Simulation summary

- gas-phase DEA pathway of W(CO)<sub>2</sub>(NH<sub>3</sub>) with W(CO)(NH<sub>3</sub>)⁻ as the ionic fragment and CO as the neutral fragment: CCSD(T)//ωB97X-D3(BJ) (remark: not checked against measurements) thermochemical reaction threshold ΔE(0 K) 1.39 eV
- dissociative attachment (e + GaBr → Ga + Br⁻, gas phase): r²SCAN-D4//ωB97X-D3(BJ) (remark: not checked against measurements) thermochemical reaction threshold ΔE(0 K) 0.92 eV
- the gas-phase dissociative electron attachment e⁻ + CF3CF=CH2 → CF3 + CH2=CF⁻, parent molecule: 2,3,3,3-tetrafluoropropene: CCSD(T)//ωB97X-D3(BJ) (remark: not checked against measurements) thermochemical reaction threshold ΔE(0 K) 3.09 eV
- gas-phase dissociative electron attachment e⁻ + SiCpF → SiCp⁻ (rearranged) + F: ωB97M-V//ωB97X-D3(BJ) (remark: not checked against measurements; a ground state's spin is unsure) thermochemical reaction threshold ΔE(0 K) 5.73 eV
- the gas-phase ion-pair formation e⁻ + Al(SiMe3)Cl2 → AlCl2⁻ + SiMe3⁺ + e⁻: B2GP-PLYP-D3(BJ)//ωB97X-D3(BJ) (remark: not checked against measurements) thermochemical reaction threshold ΔE(0 K) 6.99 eV
- gas-phase dissociative electron attachment e⁻ + Mo(NtBu)Me → MoMe + NtBu⁻: r²SCAN-D4//ωB97X-D3(BJ) (remark: not checked against measurements) thermochemical reaction threshold ΔE(0 K) 3.76 eV
- gas-phase dissociative electron attachment e⁻ + Mg(NEt2)(OH) → Mg(OH) + NEt2⁻: ωB97M-V//ωB97X-D3(BJ) (remark: not checked against measurements) thermochemical reaction threshold ΔE(0 K) 2.38 eV
- gas-phase dissociative ionization e⁻ + InMe(NH2) → In(NH2) + CH3⁺ + 2 e⁻: r²SCAN-D4//ωB97X-D3(BJ) (remark: not checked against measurements) thermochemical reaction threshold ΔE(0 K) 10.91 eV
- the gas-phase ion-pair formation e⁻ + FeCpEt(CO) → FeEt(CO)⁺ (rearranged) + Cp⁻ + e⁻: PBE0-D3(BJ)//ωB97X-D3(BJ) (remark: not checked against measurements; a ground state's spin is unsure) thermochemical reaction threshold ΔE(0 K) 8.27 eV
- IrBr<sub>2</sub>⁻ + O dissociation channel of electron attachment to an isolated IrOBr<sub>2</sub> molecule: PBE0-D3(BJ)//ωB97X-D3(BJ) (remark: not checked against measurements; includes a large, rough spin-orbit shift) thermochemical reaction threshold ΔE(0 K) 1.24 eV
- gas-phase dissociative electron attachment e⁻ + SiH3(OPh) → SiH2(OPh) + H⁻: ωB97M-V//ωB97X-D3(BJ) (remark: not checked against measurements) thermochemical reaction threshold ΔE(0 K) 3.19 eV
- the gas-phase dissociative electron attachment e⁻ + MgF(NH2) → MgF⁻ + NH2: r²SCAN-D4//ωB97X-D3(BJ) (remark: not checked against measurements) thermochemical reaction threshold ΔE(0 K) 2.07 eV
- dissociative ionization of gas-phase SiF₂I₂ by electron impact to give SiFI₂⁺ + F + 2e⁻: r²SCAN-D4//ωB97X-D3(BJ) (remark: not checked against measurements) thermochemical reaction threshold ΔE(0 K) 13.94 eV
- gas-phase formation of the bare Mo⁺ ion via e⁻ + Mo(NH<sub>2</sub>) → Mo⁺ + NH<sub>2</sub> + 2e⁻: r²SCAN-D4//ωB97X-D3(BJ) (remark: not checked against measurements; a structure keeps a stray imaginary mode) thermochemical reaction threshold ΔE(0 K) 10.07 eV
- gas-phase dissociative ionization e⁻ + HfCpCl → HfCl + Cp⁺ + 2 e⁻: B2GP-PLYP-D3(BJ)//ωB97X-D3(BJ) (remark: not checked against measurements; a ground state's spin is unsure; spin-contaminated) thermochemical reaction threshold ΔE(0 K) 12.94 eV
- electron-impact ion-pair formation from gas-phase TaOCl<sub>3</sub> giving TaCl<sub>3</sub>⁺ and O⁻: CCSD(T)//ωB97X-D3(BJ) (remark: not checked against measurements) thermochemical reaction threshold ΔE(0 K) 14.37 eV
- gas-phase dissociative electron attachment e⁻ + phenol → OPh + H⁻: ωB97M-V//ωB97X-D3(BJ) (remark: not checked against measurements) thermochemical reaction threshold ΔE(0 K) 2.90 eV
- the gas-phase dissociative ionization e⁻ + SiH(SiH3)2 → SiH3SiH + SiH3⁺ + 2 e⁻: CCSD(T)//ωB97X-D3(BJ) (remark: not checked against measurements) thermochemical reaction threshold ΔE(0 K) 10.63 eV
- the gas-phase ion-pair formation e⁻ + HMe-amd → CH3NCCH3⁺ + NHMe⁻ + e⁻, parent molecule: N,N'-dimethylacetamidine: ωB97M-V//ωB97X-D3(BJ) (remark: not checked against measurements) thermochemical reaction threshold ΔE(0 K) 9.06 eV
- gas-phase dissociative electron attachment e⁻ + Ru(allyl)(CO)3 → Ru(allyl)(CO)2⁻ + CO: r²SCAN-D4//ωB97X-D3(BJ) (remark: not checked against measurements) thermochemical reaction threshold ΔE(0 K) -0.42 eV
- electron-impact ion-pair formation from gas-phase NH<sub>2</sub>OH giving H<sub>2</sub>NO⁺ and H⁻, parent molecule: hydroxylamine: ωB97M-V//ωB97X-D3(BJ) (remark: not checked against measurements) thermochemical reaction threshold ΔE(0 K) 11.57 eV
- gas-phase DI channel e⁻ + RuI(CO)<sub>3</sub> → 2e⁻ + Ru(CO)<sub>3</sub>⁺ + I: CCSD(T)//ωB97X-D3(BJ) (remark: not checked against measurements) thermochemical reaction threshold ΔE(0 K) 9.94 eV
- gas-phase dissociative ionization e⁻ + GaMe(tBu) → Ga(tBu) + CH3⁺ + 2 e⁻: B2GP-PLYP-D3(BJ)//ωB97X-D3(BJ) (remark: not checked against measurements) thermochemical reaction threshold ΔE(0 K) 11.20 eV
- electron-impact ion-pair formation from gas-phase InH(NH<sub>2</sub>)<sub>2</sub> giving In(NH<sub>2</sub>)<sub>2</sub>⁺ and H⁻: CCSD(T)//ωB97X-D3(BJ) (remark: not checked against measurements) thermochemical reaction threshold ΔE(0 K) 9.02 eV